Computed values

Calculations on cyclo[C(CC)CCC(CH₂)CHCH](ads) + O(ads) → cyclo[C(CC)CCC(CH)CHCH](ads) + OH(ads) on Ru(101̄5) with optB88-vdW//rev-vdW-DF2 (remark: not checked against measurements) yield a reaction energy relative to isolated adsorbed species, without coadsorbate interactions of 0.72 eV.
Calculations on the surface reaction CH₃C(CH₃)NC(CH₃)N_ads → CH₃C(CH₂)NC(CH₃)N_ads + H_ads on NiAl(110), Al/Ni termination with optB88-vdW//rev-vdW-DF2 (remark: not checked against measurements) yield a reaction energy relative to isolated adsorbed species, without coadsorbate interactions of 0.04 eV.
Calculations on the reaction CH3NC(CH3)(O)NCH3* → CH3NC(CH3)O* + CH3N* on Rh(111) with optB88-vdW//rev-vdW-DF2 (remark: not checked against measurements) yield a reaction energy relative to isolated adsorbed species, without coadsorbate interactions of -1.75 eV.
With rev-vdW-DF2, we obtain for the reaction CHC* → C2* + H* on Co(0001) (remark: not checked against measurements) a reaction energy relative to isolated adsorbed species, without coadsorbate interactions of 0.48 eV.
With optB88-vdW//rev-vdW-DF2, we obtain for cleavage of iodine from surface-bound SiI₂CH₃, with SiICH₃ and I both staying adsorbed, on NbSi₂(101̄2) terminated by silicon (remark: not checked against measurements) a reaction energy relative to isolated adsorbed species, without coadsorbate interactions of -0.43 eV.
Calculations on the dissociation of adsorbed SiHCl₃ into adsorbed SiHCl₂ and Cl on Si/Ti-terminated C54 TiSi₂(131) (a < b < c setting) with RPBE//rev-vdW-DF2 (remark: not checked against measurements) yield a reaction energy relative to isolated adsorbed species, without coadsorbate interactions of -1.89 eV.
With r2SCAN+rVV10//rev-vdW-DF2, we obtain for surface decomposition of Al(CH₃)* to Al* + CH₃* on the mixed Al/Co termination of CoAl(110) (remark: this method puts whole depositions too far uphill; the slab's lower magnetic state isn't used) a reaction energy relative to isolated adsorbed species, without coadsorbate interactions of 0.50 eV.
With optB88-vdW//rev-vdW-DF2, we obtain for cleavage of hydrogen from surface-bound AlH(CH₃)₂F, with Al(CH₃)₂F and H both staying adsorbed, on Al₃Ta(110) terminated by aluminum (remark: this method puts whole depositions too far uphill) a reaction energy relative to isolated adsorbed species, without coadsorbate interactions of 0.37 eV.
Calculations on the surface reaction SiHI₂_ads → SiHI_ads + I_ads on CoSi(100), Co/Si termination with RPBE//rev-vdW-DF2 (remark: not checked against measurements; a bond is so stretched that an adsorbate may be little more than its pieces) yield a reaction energy relative to isolated adsorbed species, without coadsorbate interactions of -0.08 eV.
With RPBE//rev-vdW-DF2, we obtain for SiH₂F₂* → SiHF₂* + H* on Ir(211) (remark: not checked against measurements) a reaction energy relative to isolated adsorbed species, without coadsorbate interactions of -1.72 eV.
With RPBE//rev-vdW-DF2, we obtain for SiCl₂* -> SiCl* + Cl* on PtSi(011) with Si termination, in the b < a < c setting (remark: not checked against measurements) a reaction energy relative to isolated adsorbed species, without coadsorbate interactions of -0.52 eV.
With rev-vdW-DF2//r2SCAN+rVV10, we obtain for the reaction OH* + phenol → OPh* + H2O on amorphous SiO₂ with a methylated surface, used as a model of SiOCH, having 2.8 Si-CH₃ and 1.4 OH per square nanometer (1.45 nm² supercell) (remark: not checked against measurements; one patch of a glass that a learned potential made; the slab may have a lower form) a reaction energy from the separated reactants to the adsorbed products of -0.50 eV, a ΔE_rxn (separated reactants → separated products) of -0.23 eV and a reaction energy for desorption of the gaseous product of 0.27 eV.
With r2SCAN+rVV10//rev-vdW-DF2, we obtain for the CH₃N(CH₂)NH₂* fragmentation step giving CH₃NCH₂* + NH₂* on an Mo(110) slab (remark: not checked against measurements) a reaction energy relative to isolated adsorbed species, without coadsorbate interactions of -2.44 eV.
Calculations on the reaction Si-OH + HCl → Si-Cl + H2O of one molecule with one Si-OH bond in amorphous Si₃₆O₇₅H₆ cell representing SiO₂ with one OH per six silicon atoms (at a representative 1.62 Å Si–O bond, with the attacked Si coordinated by 4 O, and the leaving O by 1 H and 1 Si at 122° to that bond) with PBE0-D3(BJ) on r2SCAN+rVV10 geometries (remark: the same calculation in r2SCAN+rVV10 missed its lab check on reaction energies; the glass is a bond-switching model) yield an overall reaction energy from the separated molecule and glass to the reacted glass and gaseous by-product (negative if exothermic) of 0.28 eV.
Calculations on decomposition of surface-bound SiH₂F₂ to SiHF₂* and H* on Ru/Si-terminated CsCl-type RuSi (110) with optB88-vdW//rev-vdW-DF2 (remark: not checked against measurements) yield a reaction energy relative to isolated adsorbed species, without coadsorbate interactions of 0.01 eV.
With rev-vdW-DF2, we obtain for the reaction NH₃* + I* → NH₂* + HI* on the Ni(111) surface (remark: not checked against measurements) a reaction energy relative to isolated adsorbed species, without coadsorbate interactions of 2.02 eV.
With rev-vdW-DF2, we obtain for the reaction MoO2(NH2)* → MoO(NH)(OH)* on Mo/N-terminated β-Mo2N(001) (remark: this method puts whole depositions too far uphill) a reaction energy relative to isolated adsorbed species, without coadsorbate interactions of 0.70 eV.
Calculations on the reaction TiCpCl2* + AlH3Cl* → TiHCpCl2* + AlH2Cl* on Al-terminated γ-TiAl(110) with RPBE//rev-vdW-DF2 (remark: this method puts whole depositions too far uphill; may include the slab's own magnetism; a bond is so stretched that an adsorbate may be little more than its pieces) yield a reaction energy relative to isolated adsorbed species, without coadsorbate interactions of 0.05 eV.
Calculations on the reaction Si-N + HBr → Si-Br + H-N of one molecule with one Si-N bond in hydrogenated amorphous silicon carbonitride (a-SiCN:H, 39 at.% H, Si₃₆N₂₂C₂₈H₅₄ cell) (single representative site, d(Si–N) = 1.77 Å, attacked Si coordination: 3 N + 1 C, leaving N coordination: 3 Si, ∠Si–N–Si = 118° and 122° to the breaking bond) with rev-vdW-DF2 on r2SCAN+rVV10 geometries (remark: the same calculation in r2SCAN+rVV10 missed its lab check on reaction energies; the glass is a bond-switching model) yield an energy of reaction from the separated gas molecule and glass, negative when energetically favored of -0.55 eV.
Calculations on the etch step (*Ge)2(*GeF)SiF + F2(g) → (*Ge)2SiF2 + *GeF2 (F2 breaking the Si-Ge dimer bond; Ge in place of three of the site's Si neighbours) on Si(100)-(2×1):F with one F on each dimer atom (1.18 nm² surface cell) with RPBE//r2SCAN+rVV10 (remark: not checked against measurements) yield a reaction energy relative to the separated reactants of -6.45 eV.
Calculations on the reaction Si-O + HBr → Si-Br + H-O of one molecule with one Si-O bond in phosphosilicate glass with one P to eight Si (modelled as Si32P4O74) (at one 1.63 Å bond picked for a low transition state, with the attacked Si bonded to 4 O, and the leaving O to 2 Si at an angle of 127° to the bond) with rev-vdW-DF2 on r2SCAN+rVV10 geometries (remark: the same calculation in r2SCAN+rVV10 missed its lab check on reaction energies; the glass is a bond-switching model) yield an energy of reaction from the separated gas molecule and glass, negative when energetically favored of 0.37 eV.
Calculations on the reaction O-H* + Hf(NO3)4 → O-Hf(NO3)3* + HNO3 on O-terminated TiN(111) with 1 ML O on the sites of the next N layer and H on 1/3 of the O atoms (0.93 nm² supercell) with optB88-vdW//r2SCAN+rVV10 (remark: not checked against measurements) yield a ΔE_rxn (separated reactants → separated products) of -0.82 eV and an energy of the separated products relative to the separated reactants, with surface annealing of -0.92 eV.
With rev-vdW-DF2//r2SCAN+rVV10, we obtain for the reaction O-H* + Mo(PhEt)2 → O-Mo(PhEt)(PhEt·H)* (Mo(PhEt)2 = bis(ethylbenzene)molybdenum) at a full inhibitor layer of acetylacetone (enol) (bound by Hacac + OH* → C5H7O2* + H2O; 3.6 per nm²), less one molecule per cell, on amorphous Al₂O₃ with 7.2 OH/nm² (1.11 nm² supercell) (remark: not checked against measurements; one patch of a glass that a learned potential made; the slab has a lower form) a reaction energy from the separated reactants to the adsorbed products of 1.54 eV.
Calculations on the reaction Mo(MeCp)(CO)2(NO) → O* + C8H7MoNO2* (Mo(MeCp)(CO)2(NO) = dicarbonyl(methylcyclopentadienyl)(nitrosyl)molybdenum) at a full inhibitor layer of butanethiol (bound by BuSH → C4H9* + S* + ½ H2; 2.7 per nm²) on bare W(110) surface (1.48 nm² supercell) with rev-vdW-DF2//r2SCAN+rVV10 (remark: not checked against measurements; the inhibitors move aside, over an unknown barrier) yield a reaction energy from the separated reactants to the adsorbed products of -4.26 eV.
Calculations on the reaction MoCl4* + H2 → MoHCl3* + HCl on N-bound MoCl₄ fragment from the reaction of MoCl₅ with surface N-H (byproduct HCl) on amorphous Si₃N₄ having 4.3 NH₂ and 4.3 NH per nm² (1.16 nm² supercell) with HSE06-D3(BJ)//r2SCAN+rVV10 (remark: not checked against measurements; its edge-sharing tetrahedra may be unusually reactive; one patch of a glass that a learned potential made; the adsorbed by-product has given its proton to another atom; the precursor's own reaction is doubtful; the slab has a lower form) yield a reaction energy from the separated reactants to the adsorbed products of 0.38 eV and a reaction energy for desorption of the gaseous product of 0.42 eV.
Calculations on W(OH)F₄(ads) → WF₄(ads) + OH(ads) on Si-terminated t-WSi₂(112) with r2SCAN+rVV10//rev-vdW-DF2 (remark: this method puts whole depositions too far uphill) yield a reaction energy relative to isolated adsorbed species, without coadsorbate interactions of -0.11 eV.
Calculations on the reaction MoH2Cp2* → MoHCp2* + H* on Si-terminated hexagonal MoSi2(10-11) with optB88-vdW//rev-vdW-DF2 (remark: this method puts whole depositions too far uphill; the surface itself rearranges) yield a reaction energy relative to isolated adsorbed species, without coadsorbate interactions of -0.89 eV.
Calculations on Al(CH₃CH(CH₂)CH₃)3Cl* + TiCl₃* → Al(CH₃CH(CH₂)CH₃)2Cl* + Ti(CH₃CH(CH₂)CH₃)Cl₃* on the Al-terminated Al₃Ti(110) surface with optB88-vdW//rev-vdW-DF2 (remark: this method puts whole depositions too far uphill) yield a reaction energy relative to isolated adsorbed species, without coadsorbate interactions of -0.47 eV.
Calculations on the reaction N (adatom) + Si (top layer) → N (top layer) + Si (adatom) (an adatom's exchange into the top layer) on clean Si(001)-(2×1) surface, ε_xx = ε_yy = +1.5% (2.44 nm² surface cell) with HSE06-D3(BJ)//r2SCAN+rVV10 (remark: not checked against measurements; its electronic state is in doubt) yield a reaction energy ΔE of 0.58 eV.
Calculations on the reaction SiCl2CH3* → SiClCH3* + Cl* on Si-terminated TaSi2(10-12) with rev-vdW-DF2 (remark: not checked against measurements) yield a reaction energy relative to isolated adsorbed species, without coadsorbate interactions of -0.30 eV.
With r2SCAN+rVV10//rev-vdW-DF2, we obtain for the reaction Al(Me-amd)(CH3)2* → Al(CH3)2* + Me-amd* on Cu(111) (Me-amd: N,N'-dimethylacetamidinate) (remark: this method puts whole depositions too far uphill) a reaction energy relative to isolated adsorbed species, without coadsorbate interactions of 0.61 eV.
With r2SCAN+rVV10, we obtain for the reaction [C4H9S]* + MoCl5 → Cl* + [C4H9S]MoCl4 at a full inhibitor layer of butanethiol (bound by BuSH + OH* → C4H9S* + H2O; 3.0 per nm²) on hydroxylated monoclinic ZrO2(-111), with 4.5 bridging OH per nm² (1.33 nm² cell) (remark: not checked against measurements) a ΔE_rxn (separated reactants → separated products) of -0.39 eV.